DFT results

Within optB86b-vdW, ordered CdSe₀.₅Te₀.₅ (R3̄m) is found to have a density of states within about 0.2 eV of the Fermi level of 0.315 states/eV per atom and a mean Fermi velocity of 4.721 10⁵ m/s.
SnGeSi2O8 (Immm) (-1% uniaxial strain along [100]) was studied in PBEsol, where its electron effective mass equals 0.31 m_e.